First-principles data

Pca2₁ Hf0.5Zr0.5O2, (001) film at -2% biaxial strain, one quasi-random Hf16Zr16O64 cell, uniform polarization reversal through the tetragonal structure
functional: r2SCAN meta-GGA
remark: the same calculation in r2SCAN+rVV10 missed its lab check; real films switch at far lower fields
forward-switching intrinsic Ec, from the steepest gradient of the energy–polarization path: 15.8 MV/cm
intrinsic coercive field from the maximum slope of the switching path, backward: 15.7 MV/cm

polar Pca2₁ phase of HfO2 with 6.25 cat.% Al and compensating vacancies on 1.56% of O sites, stress-free, one quasi-random Hf30Al2O63 cell, uniform polarization reversal through the tetragonal structure
functional: r2SCAN meta-GGA
remark: the same calculation in r2SCAN+rVV10 missed its lab check; the tetragonal structure is distorted; real films switch at far lower fields
forward-switching intrinsic Ec, from the steepest gradient of the energy–polarization path: 11.4 MV/cm
intrinsic coercive field from the maximum slope of the switching path, backward: 8.3 MV/cm

In/Ta co-substituted Pca2₁ Hf0.5Zr0.5O2 (In on 12.5% of cation sites, Ta on 12.5% of cation sites), stress-free, one quasi-random Hf12Zr12In4Ta4O64 cell, uniform polarization reversal with oxygen crossing the cation planes, through Pbcm
functional: r2SCAN+rVV10
remark: this method missed its lab check; real films switch at far lower fields
forward-switching intrinsic Ec, from the steepest gradient of the energy–polarization path: 17.1 MV/cm
intrinsic coercive field from the maximum slope of the switching path, backward: 15.5 MV/cm

Ge-doped polar orthorhombic (Pca2_1) ZrO2 with Ge on 3.12% of the cation sites and uncompensated vacancies on 3.12% of the O sites, stress-free, one quasi-random Zr31GeO62 cell, uniform polarization reversal with the polar and spacer layers swapping roles
functional: DFT-LDA
remark: the same calculation in r2SCAN+rVV10 missed its lab check; real films switch at far lower fields
forward-switching intrinsic Ec, from the steepest gradient of the energy–polarization path: 8.7 MV/cm
intrinsic coercive field from the maximum slope of the switching path, backward: 8.8 MV/cm

Pca21-phase ZrO2 in which Ge fills adjacent cation planes normal to a in turn, on 12.5% of the cation sites, stress-free, Zr28Ge4O64 cell, uniform polarization reversal with the polar and spacer layers swapping roles
functional: r2SCAN meta-GGA
remark: the same calculation in r2SCAN+rVV10 missed its lab check; real films switch at far lower fields
forward-switching intrinsic Ec, from the steepest gradient of the energy–polarization path: 7.2 MV/cm
intrinsic coercive field from the maximum slope of the switching path, backward: 7.8 MV/cm

Pca2_1 ZrO2:Al with 6.25% Al on the cation sublattice and 1.56% compensating plus 3.12% uncompensated V_O on the O sublattice, stress-free, one quasi-random Zr30Al2O61 cell, uniform polarization reversal with oxygen crossing the cation planes, through Pbcm
functional: r2SCAN+rVV10
remark: this method missed its lab check; real films switch at far lower fields
forward-switching intrinsic Ec, from the steepest gradient of the energy–polarization path: 16.5 MV/cm
intrinsic coercive field from the maximum slope of the switching path, backward: 12.3 MV/cm

polar orthorhombic (Pca21) ZrO2 with Ti on 6.25% of the cation sites, (111) film at +1% biaxial strain, one quasi-random Zr30Ti2O64 cell, uniform polarization reversal through the tetragonal structure
functional: GGA-PBEsol
remark: the same calculation in r2SCAN+rVV10 missed its lab check; real films switch at far lower fields
forward-switching intrinsic Ec, from the steepest gradient of the energy–polarization path: 8.1 MV/cm
intrinsic coercive field from the maximum slope of the switching path, backward: 10.9 MV/cm

Mg and Si co-doped wurtzite GaN (25% and 25% of cation sites, respectively), stress-free, one quasi-random Ga24Mg12Si12N48 cell, uniform polarization reversal through the layered hexagonal structure
functional: GGA-PBEsol
remark: the same calculation in r2SCAN+rVV10 missed its lab check; real films switch at far lower fields
forward-switching intrinsic Ec, from the steepest gradient of the energy–polarization path: 39.9 MV/cm
intrinsic coercive field from the maximum slope of the switching path, backward: 39.5 MV/cm

Ge-doped polar orthorhombic Hf0.5Zr0.5O2 (Pca2₁) with Ge on 6.25% of cation sites, (001) film at +1% biaxial strain, one quasi-random Hf15Zr15Ge2O64 cell, uniform polarization reversal with oxygen crossing the cation planes, through Pbcm
functional: GGA-PBEsol
remark: the same calculation in r2SCAN+rVV10 missed its lab check; real films switch at far lower fields
forward-switching intrinsic Ec, from the steepest gradient of the energy–polarization path: 19.0 MV/cm
intrinsic coercive field from the maximum slope of the switching path, backward: 19.0 MV/cm

polar orthorhombic (Pca21) HfO2, (011) film at +1% biaxial strain, uniform polarization reversal with oxygen crossing the cation planes, through Pbcm
functional: DFT-LDA
remark: the same calculation in r2SCAN+rVV10 missed its lab check; real films switch at far lower fields
forward-switching intrinsic Ec, from the steepest gradient of the energy–polarization path: 18.3 MV/cm
intrinsic coercive field from the maximum slope of the switching path, backward: 18.3 MV/cm

Ca and V co-doped wurtzite AlN (16.7% and 8.33% of cation sites, respectively), stress-free, one quasi-random Al36Ca8V4N48 cell, uniform polarization reversal through the layered hexagonal structure
functional: GGA-PBEsol
remark: the same calculation in r2SCAN+rVV10 missed its lab check; real films switch at far lower fields
forward-switching intrinsic Ec, from the steepest gradient of the energy–polarization path: 22.7 MV/cm
intrinsic coercive field from the maximum slope of the switching path, backward: 22.0 MV/cm

Ce-doped polar orthorhombic HfO2 (Pca2₁) with Ce on 6.25% of cation sites, (001) film at 0% biaxial strain, one quasi-random Hf30Ce2O64 cell, uniform polarization reversal through the tetragonal structure
functional: DFT-LDA
remark: the same calculation in r2SCAN+rVV10 missed its lab check; real films switch at far lower fields
forward-switching intrinsic Ec, from the steepest gradient of the energy–polarization path: 16.4 MV/cm
intrinsic coercive field from the maximum slope of the switching path, backward: 15.2 MV/cm

Ce-doped polar orthorhombic ZrO2 (Pca2₁) with Ce on 6.25% of cation sites, (111) film at -1% biaxial strain, one quasi-random Zr30Ce2O64 cell, uniform polarization reversal with the polar and spacer layers swapping roles
functional: r2SCAN+rVV10
remark: this method missed its lab check; real films switch at far lower fields
forward-switching intrinsic Ec, from the steepest gradient of the energy–polarization path: 8.2 MV/cm
intrinsic coercive field from the maximum slope of the switching path, backward: 8.2 MV/cm

In/Nb co-substituted Pca2₁ HfO2 (In on 3.12% of cation sites, Nb on 3.12% of cation sites), stress-free, one quasi-random Hf30InNbO64 cell, uniform polarization reversal through the tetragonal structure
functional: GGA-PBEsol
remark: the same calculation in r2SCAN+rVV10 missed its lab check; real films switch at far lower fields
forward-switching intrinsic Ec, from the steepest gradient of the energy–polarization path: 17.1 MV/cm
intrinsic coercive field from the maximum slope of the switching path, backward: 16.7 MV/cm

polar Pca2₁ phase of Hf0.5Zr0.5O2 with 6.25 cat.% Y and compensating vacancies on 1.56% of O sites, (001) film at -1% biaxial strain, one quasi-random Hf15Zr15Y2O63 cell, uniform polarization reversal with the polar and spacer layers swapping roles
functional: GGA-PBEsol
remark: the same calculation in r2SCAN+rVV10 missed its lab check; real films switch at far lower fields
forward-switching intrinsic Ec, from the steepest gradient of the energy–polarization path: 10.4 MV/cm
intrinsic coercive field from the maximum slope of the switching path, backward: 7.6 MV/cm

w-Al0.75Sc0.25N:(Mg,O) with Mg substituting 4.17% of cations and O substituting 4.17% of anions, stress-free, one quasi-random Al34Sc12Mg2N46O2 cell, uniform polarization reversal through the layered hexagonal structure
functional: r2SCAN meta-GGA
remark: the same calculation in r2SCAN+rVV10 missed its lab check; real films switch at far lower fields
forward-switching intrinsic Ec, from the steepest gradient of the energy–polarization path: 17.6 MV/cm
intrinsic coercive field from the maximum slope of the switching path, backward: 16.9 MV/cm

polar Pca2₁ phase of HfO2 with 3.12 cat.% Ca and compensating vacancies on 1.56% of O sites, (111) film at +2% biaxial strain, one quasi-random Hf31CaO63 cell, uniform polarization reversal with oxygen crossing the cation planes, through Pbcm
functional: GGA-PBEsol
remark: the same calculation in r2SCAN+rVV10 missed its lab check; real films switch at far lower fields
forward-switching intrinsic Ec, from the steepest gradient of the energy–polarization path: 20.0 MV/cm
intrinsic coercive field from the maximum slope of the switching path, backward: 18.4 MV/cm

Zn and Si co-doped wurtzite AlN (12.5% and 12.5% of cation sites, respectively), stress-free, one quasi-random Al36Zn6Si6N48 cell, uniform polarization reversal through the layered hexagonal structure
functional: GGA-PBEsol
remark: the same calculation in r2SCAN+rVV10 missed its lab check; real films switch at far lower fields
forward-switching intrinsic Ec, from the steepest gradient of the energy–polarization path: 32.5 MV/cm
intrinsic coercive field from the maximum slope of the switching path, backward: 32.3 MV/cm

polar Pca2₁ phase of ZrO2 with 6.25 cat.% Ni and compensating vacancies on 3.12% of O sites, stress-free, one quasi-random Zr30Ni2O62 cell, uniform polarization reversal with the polar and spacer layers swapping roles
functional: GGA-PBEsol
remark: the same calculation in r2SCAN+rVV10 missed its lab check; real films switch at far lower fields
forward-switching intrinsic Ec, from the steepest gradient of the energy–polarization path: 5.4 MV/cm
intrinsic coercive field from the maximum slope of the switching path, backward: 4.1 MV/cm

Ce-doped polar orthorhombic Hf0.5Zr0.5O2 (Pca2₁) with Ce on 6.25% of cation sites, (111) film at 0% biaxial strain, one quasi-random Hf15Zr15Ce2O64 cell, uniform polarization reversal with the polar and spacer layers swapping roles
functional: GGA-PBEsol
remark: the same calculation in r2SCAN+rVV10 missed its lab check; real films switch at far lower fields
forward-switching intrinsic Ec, from the steepest gradient of the energy–polarization path: 12.2 MV/cm
intrinsic coercive field from the maximum slope of the switching path, backward: 12.0 MV/cm

Pca2₁ ZrO2, (111) film at -2% biaxial strain, uniform polarization reversal with the polar and spacer layers swapping roles
functional: r2SCAN meta-GGA
remark: the same calculation in r2SCAN+rVV10 missed its lab check; real films switch at far lower fields
forward-switching intrinsic Ec, from the steepest gradient of the energy–polarization path: 8.1 MV/cm
intrinsic coercive field from the maximum slope of the switching path, backward: 8.1 MV/cm

charge-compensated V-doped polar orthorhombic ZrO2 (Pca2_1) with V on 12.5% and vacancies on 3.12% of the cation sites, stress-free, one quasi-random Zr27V4O64 cell, uniform polarization reversal with oxygen crossing the cation planes, through Pbcm
functional: r2SCAN meta-GGA
remark: the same calculation in r2SCAN+rVV10 missed its lab check; real films switch at far lower fields
forward-switching intrinsic Ec, from the steepest gradient of the energy–polarization path: 21.4 MV/cm
intrinsic coercive field from the maximum slope of the switching path, backward: 27.9 MV/cm

Y,Ti-codoped polar orthorhombic (Pca2_1) Hf0.5Zr0.5O2 with Y on 6.25% and Ti on 3.12% of the cation sites and compensating vacancies on 1.56% of the O sites, stress-free, one quasi-random Zr15Hf14Y2TiO63 cell, uniform polarization reversal with the polar and spacer layers swapping roles
functional: r2SCAN+rVV10
remark: this method missed its lab check; real films switch at far lower fields
forward-switching intrinsic Ec, from the steepest gradient of the energy–polarization path: 9.4 MV/cm
intrinsic coercive field from the maximum slope of the switching path, backward: 8.2 MV/cm

Ce-doped polar orthorhombic (Pca2_1) ZrO2 with Ce on 12.5% of cation sites, the dopants filling adjacent cation planes normal to the polar phase's c axis in turn, stress-free, Zr28Ce4O64 cell, uniform polarization reversal through the tetragonal structure
functional: DFT-LDA
remark: the same calculation in r2SCAN+rVV10 missed its lab check; real films switch at far lower fields
forward-switching intrinsic Ec, from the steepest gradient of the energy–polarization path: 7.6 MV/cm
intrinsic coercive field from the maximum slope of the switching path, backward: 7.5 MV/cm

polar Pca2₁ phase of Hf0.5Zr0.5O2 with 6.25 cat.% Sc and compensating vacancies on 1.56% of O sites, (001) film at -3% biaxial strain, one quasi-random Hf15Zr15Sc2O63 cell, uniform polarization reversal with the polar and spacer layers swapping roles
functional: GGA-PBEsol
remark: the same calculation in r2SCAN+rVV10 missed its lab check; real films switch at far lower fields
forward-switching intrinsic Ec, from the steepest gradient of the energy–polarization path: 11.3 MV/cm
intrinsic coercive field from the maximum slope of the switching path, backward: 10.6 MV/cm

Te-doped polar orthorhombic Hf0.5Zr0.5O2 (Pca2₁) with Te on 3.12% of cation sites, stress-free, one quasi-random Zr16Hf15TeO64 cell, uniform polarization reversal through the tetragonal structure
functional: r2SCAN+rVV10
remark: this method missed its lab check; real films switch at far lower fields
forward-switching intrinsic Ec, from the steepest gradient of the energy–polarization path: 18.1 MV/cm
intrinsic coercive field from the maximum slope of the switching path, backward: 17.6 MV/cm

wurtzite AlN with compensating vacancies on 2.08% of the cation sites and compensating vacancies on 2.08% of the N sites, stress-free, Al47N47 cell, uniform polarization reversal through the layered hexagonal structure
functional: r2SCAN+rVV10
remark: this method missed its lab check; real films switch at far lower fields
forward-switching intrinsic Ec, from the steepest gradient of the energy–polarization path: 27.9 MV/cm
intrinsic coercive field from the maximum slope of the switching path, backward: 27.9 MV/cm

polar Pca2₁ phase of ZrO2 with 6.25 cat.% Gd and compensating vacancies on 1.56% of O sites, (001) film at +2% biaxial strain, one quasi-random Zr30Gd2O63 cell, uniform polarization reversal with the polar and spacer layers swapping roles
functional: GGA-PBEsol
remark: the same calculation in r2SCAN+rVV10 missed its lab check; real films switch at far lower fields
forward-switching intrinsic Ec, from the steepest gradient of the energy–polarization path: 22.1 MV/cm
intrinsic coercive field from the maximum slope of the switching path, backward: 21.6 MV/cm

B-substituted wurtzite AlN (8.33% cation-site substitution), (0001) film at 0% biaxial strain, one quasi-random Al44B4N48 cell, uniform polarization reversal through the layered hexagonal structure
functional: r2SCAN+rVV10
remark: this method missed its lab check; real films switch at far lower fields
forward-switching intrinsic Ec, from the steepest gradient of the energy–polarization path: 36.3 MV/cm
intrinsic coercive field from the maximum slope of the switching path, backward: 36.6 MV/cm

B-substituted wurtzite GaN (16.7% cation-site substitution), (0001) film at +1% biaxial strain, one quasi-random Ga40B8N48 cell, uniform polarization reversal through the layered hexagonal structure
functional: DFT-LDA
remark: the same calculation in r2SCAN+rVV10 missed its lab check; real films switch at far lower fields
forward-switching intrinsic Ec, from the steepest gradient of the energy–polarization path: 39.1 MV/cm
intrinsic coercive field from the maximum slope of the switching path, backward: 37.8 MV/cm

wurtzite AlN doped with O (6.25% of anion sites), charge-compensated by cation vacancies (2.08% of cation sites), stress-free, Al47N45O3 cell, uniform polarization reversal through the layered hexagonal structure
functional: DFT-LDA
remark: the same calculation in r2SCAN+rVV10 missed its lab check; real films switch at far lower fields
forward-switching intrinsic Ec, from the steepest gradient of the energy–polarization path: 26.8 MV/cm
intrinsic coercive field from the maximum slope of the switching path, backward: 26.8 MV/cm

polar Pca2₁ phase of Hf0.5Zr0.5O2 with 18.8 cat.% In and compensating vacancies on 4.69% of O sites, stress-free, one quasi-random Hf13Zr13In6O61 cell, uniform polarization reversal with the polar and spacer layers swapping roles
functional: GGA-PBEsol
remark: the same calculation in r2SCAN+rVV10 missed its lab check; the polar phase is strongly distorted; a more distorted form of the stress-free polar phase is lower; real films switch at far lower fields
forward-switching intrinsic Ec, from the steepest gradient of the energy–polarization path: 9.3 MV/cm
intrinsic coercive field from the maximum slope of the switching path, backward: 7.5 MV/cm